Calculated properties

Formula & Symmetry & System & Method & Remark & Result \\
\hline
TiN & Fm$\bar{3}$m, No. 225 & Cd in solid solution, rich limits from the elemental reference phases or the onset of spontaneous vacancy formation, neglecting secondary compound phases & r²SCAN & this method missed its lab check & activation energy for Ti-vacancy-mediated diffusion at equilibrium under Ti-rich conditions, referenced to the most stable site 5.73 eV; activation energy for N-vacancy-mediated diffusion at equilibrium under Ti-rich conditions, referenced to the most stable site 5.75 eV; activation energy for Ti-vacancy-mediated diffusion at equilibrium under N-rich conditions, referenced to the most stable site 3.52 eV; activation energy for N-vacancy-mediated diffusion at equilibrium under N-rich conditions, referenced to the most stable site 12.40 eV \\
TiB$_2$ & P6/mmm, No. 191 & Zn in solid solution, rich limits from the elemental reference phases or the onset of spontaneous vacancy formation, neglecting secondary compound phases & r²SCAN & this method missed its lab check; may not be converged with the cell's size; this route is in doubt & activation energy for Ti-vacancy-mediated diffusion at equilibrium under Ti-rich conditions, referenced to the most stable site 12.99 eV; activation energy for Ti-vacancy-mediated diffusion at equilibrium under B-rich conditions, referenced to the most stable site 6.99 eV \\